First-principles data

Within an independent-particle absorption spectrum (r2SCAN, shifted to HSE06's gap), Lu2SbSe3I3 [Cm] (gap: HSE06, wavelength: 589, thickness: 500) is found to have a computed absorption onset relative to the band gap of 0.20 eV, a polarization anisotropy of the absorption onset of 0.12 eV, an α at λ = 589 nm of 0.00 per μm, a theoretical maximum solar cell efficiency for a film 500 nm thick of 6.8 %, an optical constant n at 589 nm of 2.93 and a birefringence at 589 nm of 0.207.
Ca2ZnH6 [Fm-3m, No. 225] (gap: HSE06, wavelength: 589, thickness: 500) was studied in an independent-particle absorption spectrum (r2SCAN, shifted to HSE06's gap), where its computed absorption onset relative to the band gap equals 0.86 eV, its polarization anisotropy of the absorption onset equals 0.00 eV, its α at λ = 589 nm equals 0.00 per μm, its theoretical maximum solar cell efficiency for a film 500 nm thick equals 7.6 %, its optical constant n at 589 nm equals 2.50 and its birefringence at 589 nm equals 0.000.